Simulation summary

| Compound | Symmetry | Case | Method | Remark | Result |
|---|---|---|---|---|---|
| (10-11) AgCu₈ surface | R-3 | 7.6 Å film | MS-B86bl | - | density of states within about 0.2 eV of the Fermi level 0.344 states/eV per atom |
| MnCr2SnO6 | R3 | Ni substituting for Cr (site 2 of 2), 1 in 8 | r2SCAN | - | lattice constant a 5.156 Å; lattice constant c 13.84 Å; mean distance from the doped site to its 6 nearest neighbours 2.077 Å; change in volume per atom -0.360 % |
| NaTl₂CrCl₆ | P-3m1 | - | MACE-MPA-0 (machine-learned potential) | - | formation energy -1.34 eV per atom |
| Rb₂CrF₆ | Fm-3m | neutral F vacancy, 36-atom cell | r2SCAN | - | mean outward shift of the defect site's first shell of neighbours 0.015 Å; largest shift of a host atom 0.228 Å |
| (001) MgGaAs surface | C2 | 15.0 Å film | r2SCAN+D3(BJ)-ATM+SOC | - | density of states within about 0.2 eV of the Fermi level 0.049 states/eV per atom |
| (100) Ag₇Al surface | I4/mmm | 10.1 Å film | EAM (force field) | - | surface energy 0.99 J/m² |
| Au2Ag7 | P-62m | (10-10) surface, 20.6 Å film | HSE12s | - | density of states within about 0.2 eV of the Fermi level 0.243 states/eV per atom |
| Bi₃SbV₄O₁₆ | P2 | - | r2SCAN | doubtful: two programs disagree under PBEsol | hole mass (harmonic mean over directions) 1.363 m_e |